Simulation summary

Ba2Ir2In (No. 15) | r2SCAN | CIELAB lightness L*: 75 | CIE 1976 a* coordinate: 1 | CIE b*: 3 | metric chroma C*ab: 3
Pb2PtF8 (No. 12) | r2SCAN shifted to the HSE06 gap | static refractive index n(0): 1.80 | clamped-ion dielectric permittivity ε(∞): 3.23 | refractive index at a wavelength of 589 nm: 1.85 | Δn(λ → ∞): 0.080 | optical birefringence at 589 nm: 0.097 | constringence: 22
CuAgAu2 (No. 25) | r2SCAN | density of states at the Fermi energy: 0.26 per eV per atom
Rh5Zn2SiB2 (No. 127) | r2SCAN | ωp: 2.88 eV | r.m.s. Fermi speed: 4.34 ×10⁵ m/s | product of resistivity and mean free path: 29.7 ×10⁻¹⁶ Ω m² | minimum plasma frequency: 2.45 eV | ħω_p (max): 3.60 eV | product of resistivity and electron mean free path along the most favourable axis: 20.8 ×10⁻¹⁶ Ω m²
SrCu6Si2 (No. 123) | r2SCAN | ωp: 5.41 eV | r.m.s. Fermi speed: 7.63 ×10⁵ m/s | product of resistivity and mean free path: 13.1 ×10⁻¹⁶ Ω m² | minimum plasma frequency: 4.73 eV | ħω_p (max): 5.72 eV | product of resistivity and electron mean free path along the most favourable axis: 11.7 ×10⁻¹⁶ Ω m²
ordered Mg1.5Cd1.5Rh (No. 189) | r2SCAN | cell volume per atom: 18 Å^3/atom
Hf3Fe8Zn (No. 160) | r2SCAN | zz component of the Zn electric-field-gradient tensor in its principal axis system: -0.23 ×10²¹ V/m² | η of the EFG at Zn: 0.00 | modulus of the zinc nuclear quadrupole coupling e²Qq/h: 0.667 MHz | highest-frequency Zn NQR line: 0.200 MHz
Ca2Pd3GaAl4 (No. 115) | r2SCAN | optical reflectivity R at 450 nm: 63 % | optical reflectivity R at 550 nm: 69 % | optical reflectivity R at 633 nm: 72 % | optical reflectivity R at 650 nm: 72 %